optB88-vdW on rev-vdW-DF2 geometries run on clean Ag(111), ordered monolayer of the phosphonic acid C11H25O3P (R-PO(OH)2 → RPO3H* + ½ H2, R = undecyl), 3.47 molecules/nm², 1 per cell (remark: not checked against measurements; noisy by about 0.05 eV) finished: work function of the uncoated surface = 4.82 eV